{"compound": "AgCu6", "space_group": "C2/m", "system": "(001) surface, 17.2 Å film", "method": "DFT (r2SCAN)", "work function Φ [eV]": 4.32}
{"compound": "La2H5", "space_group": "#141", "system": "hydrogen-site fluorine (14-fold site), x_F = 5%", "method": "WC", "DOS near E_F (about ±0.4 eV) [states/eV per atom]": 0.179}
{"compound": "(0001) hexagonal gadolinium sesquioxide surface", "space_group": "#164", "system": "t_film = 17.5 Å", "method": "DFT (r2SCAN)", "maximum spin magnetic moment on a single atom [μ_B]": 6.752}
{"compound": "Ba2TiSnO6", "space_group": "Amm2", "system": "neutral O vacancy (next to 2 Sn), 30-atom cell, from the pure elements", "method": "MACE-MPA-0 (machine-learned potential)", "E_f [eV]": 3.82}